compound	symmetry	system	method	remark	result	observed
WC-type vanadium(III) nitride	-	-	PW91+SOC	doubtful	electronic DOS in a window of about ±0.2 eV centered on the Fermi energy 0.157 states/eV per atom	-
In2Al2PAs3	R3m	-2.4% biaxial strain in the (11-20) plane, other dimensions held	BLYP	-	electronic DOS in a window of about ±0.2 eV centered on the Fermi energy 0.422 states/eV per atom	-
monoclinic Fe<sub>5</sub>Co<sub>2</sub>Ni<sub>3</sub>	No. 10	-	GGA-PBEsol	-	electronic DOS in a window of about ±0.2 eV centered on the Fermi energy 0.971 states/eV per atom; near-E<sub>F</sub> spin polarization -40.43 %; maximum site-projected spin moment 2.513 Bohr magnetons	-
orthorhombic Cd<sub>2</sub>Sn<sub>2</sub>STe<sub>3</sub>	No. 47	-	GGA-PBEsol	-	electronic DOS in a window of about ±0.2 eV centered on the Fermi energy 0.221 states/eV per atom	-
cubic Fe<sub>7</sub>Ni	No. 229	+0.8% biaxial strain in the (111) plane	GGA-PBE	-	electronic DOS in a window of about ±0.2 eV centered on the Fermi energy 0.929 states/eV per atom; near-E<sub>F</sub> spin polarization -24.97 %; maximum site-projected spin moment 2.619 Bohr magnetons; strain energy 1.246 meV per atom; ⟨σ<sub>∥</sub>⟩ (tension positive) 2.482 GPa	-
rhombohedral Bi<sub>3</sub>As<sub>5</sub>	No. 160	at 1 GPa	r2SCAN meta-GGA	doubtful	electronic DOS in a window of about ±0.2 eV centered on the Fermi energy 0.059 states/eV per atom	-
trigonal CoCu	No. 156	-1.5% biaxial strain in the (0001) plane	optB88-vdW	-	electronic DOS in a window of about ±0.2 eV centered on the Fermi energy 0.730 states/eV per atom; near-E<sub>F</sub> spin polarization -53.02 %; maximum site-projected spin moment 1.545 Bohr magnetons; strain energy 6.071 meV per atom; ⟨σ<sub>∥</sub>⟩ (tension positive) -6.590 GPa	-
orthorhombic TaNb<sub>2</sub>N<sub>3</sub>	No. 71	at 6 GPa	GGA-PBEsol	-	electronic DOS in a window of about ±0.2 eV centered on the Fermi energy 0.448 states/eV per atom	-
tetragonal SrPbNb<sub>2</sub>O<sub>6</sub>	No. 123	-	r2SCAN meta-GGA	-	electronic DOS in a window of about ±0.2 eV centered on the Fermi energy 0.307 states/eV per atom	-
tetragonal La<sub>3</sub>Si<sub>2</sub>	No. 127	-2.4% biaxial strain in the (001) plane, other dimensions held	SCAN	-	electronic DOS in a window of about ±0.2 eV centered on the Fermi energy 0.975 states/eV per atom	-
orthorhombic VTi<sub>3</sub>Si<sub>4</sub>	No. 47	-	r2SCAN+D3(BJ)	-	electronic DOS in a window of about ±0.2 eV centered on the Fermi energy 0.576 states/eV per atom	-
tetragonal barium ferroniobate (Ba<sub>2</sub>FeNbO<sub>6</sub>)	No. 123	started as Amm2	SCAN	-	electronic DOS in a window of about ±0.2 eV centered on the Fermi energy 0.150 states/eV per atom; near-E<sub>F</sub> spin polarization -55.53 %; maximum site-projected spin moment 4.003 Bohr magnetons	-
Pd3Fe	Pm-3m	on the lattice of Co3Fe	DFT-LDA	-	electronic DOS in a window of about ±0.2 eV centered on the Fermi energy 1.104 states/eV per atom; mean magnitude of the group velocity on the Fermi surface 3.102 10⁵ m/s; near-E<sub>F</sub> spin polarization -45.34 %; maximum site-projected spin moment 2.620 Bohr magnetons	unstrained Pd3Fe (Cu3Au type, Pm-3m): ordered moment 2.73 μB (for Fe, 300 K, neutron diffraction and magnetization)
cubic Be<sub>2</sub>MnCo	No. 225	-	r2SCAN+rVV10	-	electronic DOS in a window of about ±0.2 eV centered on the Fermi energy 0.374 states/eV per atom; mean magnitude of the group velocity on the Fermi surface 4.710 10⁵ m/s; near-E<sub>F</sub> spin polarization -38.48 %; maximum site-projected spin moment 3.080 Bohr magnetons	-
hexagonal Fe<sub>6</sub>GaSn	No. 187	no spin	SCAN	-	electronic DOS in a window of about ±0.2 eV centered on the Fermi energy 2.505 states/eV per atom	-
PtIn2	Fm-3m	at 3 GPa	GGA-PBEsol	-	electronic DOS in a window of about ±0.2 eV centered on the Fermi energy 0.370 states/eV per atom; mean magnitude of the group velocity on the Fermi surface 11.61 10⁵ m/s	-
Co2Si	P63/mmc	-	GGA-PBE	-	electronic DOS in a window of about ±0.2 eV centered on the Fermi energy 0.820 states/eV per atom	-
HfTiW4	F-43m	+1.5% shear strain between [001] and [110]	optB88-vdW	-	electronic DOS in a window of about ±0.2 eV centered on the Fermi energy 0.450 states/eV per atom	-
monoclinic HfTi<sub>3</sub>Si<sub>2</sub>Ge<sub>2</sub>	No. 6	-	GGA-PBEsol	-	electronic DOS in a window of about ±0.2 eV centered on the Fermi energy 0.285 states/eV per atom	-
WMoSe6	P4/mmm	-	optB88-vdW	doubtful	electronic DOS in a window of about ±0.2 eV centered on the Fermi energy 0.762 states/eV per atom	-
orthorhombic WMoRu<sub>2</sub>Co<sub>4</sub>	No. 38	+3% biaxial strain in the (001) plane, other dimensions held	WC	-	electronic DOS in a window of about ±0.2 eV centered on the Fermi energy 0.880 states/eV per atom	-
orthorhombic FeCoPdNi	No. 47	-	r2SCAN meta-GGA	-	electronic DOS in a window of about ±0.2 eV centered on the Fermi energy 0.451 states/eV per atom; near-E<sub>F</sub> spin polarization -39.80 %; maximum site-projected spin moment 3.122 Bohr magnetons	-
NbPbS2	P63/mmc	-	GGA-PBEsol	doubtful	electronic DOS in a window of about ±0.2 eV centered on the Fermi energy 0.350 states/eV per atom	-
monoclinic Pt<sub>2</sub>RuNiSi<sub>4</sub>	No. 6	at 12 GPa	PW91	-	electronic DOS in a window of about ±0.2 eV centered on the Fermi energy 0.319 states/eV per atom	-
WPI	P-6m2	-	PBE+D3(BJ)	-	electronic DOS in a window of about ±0.2 eV centered on the Fermi energy 0.554 states/eV per atom	-
hexagonal W<sub>4</sub>GaAlC<sub>2</sub>	No. 187	-0.5% uniaxial strain along [0001]	SCAN	-	electronic DOS in a window of about ±0.2 eV centered on the Fermi energy 0.498 states/eV per atom	-
cubic PbAl<sub>2</sub>SnO<sub>6</sub>	No. 225	-	r2SCAN meta-GGA	-	electronic DOS in a window of about ±0.2 eV centered on the Fermi energy 0.391 states/eV per atom	-
rock-salt hafnium(IV) carbide	No. 225	at 15 GPa	GGA-PBE	-	electronic DOS in a window of about ±0.2 eV centered on the Fermi energy 0.132 states/eV per atom	-
hexagonal GaBNSb	No. 187	-	r2SCAN+D3(BJ)	doubtful	electronic DOS in a window of about ±0.2 eV centered on the Fermi energy 0.008 states/eV per atom	-
cubic Laves phase CaAl<sub>2</sub>	-	-	SCAN	-	electronic DOS in a window of about ±0.2 eV centered on the Fermi energy 0.425 states/eV per atom	-
TiMoTe4	P-6m2	-	rev-vdW-DF2	-	electronic DOS in a window of about ±0.2 eV centered on the Fermi energy 0.324 states/eV per atom	-
AuSb	-	ultrathin sheet	GGA-PBEsol	-	electronic DOS in a window of about ±0.2 eV centered on the Fermi energy 0.742 states/eV per atom	-